clean Co(0001), surface Co atom (bonded to 9 Co, and to Al and Cl of the adsorbate; 0.1 Å above the adsorbate-free surface's top heavy atom) beside the adsorbed product of the step AlCl3 → AlCl2* + Cl*, adsorption density 1.19 nm⁻² by r²SCAN ΔSCF on r²SCAN+rVV10 geometries (remark: its lab check passed, but had no case like this; the product may have lower forms; about the mean of a spin-split line) → Co 2p3/2 relative binding energy (substrate line set to zero) -0.15 eV, initial-state contribution to the substrate-referenced cobalt 2p3/2 binding-energy shift -0.17 eV, final-state (screening) contribution to the Co 2p3/2 binding energy shift from the substrate line 0.02 eV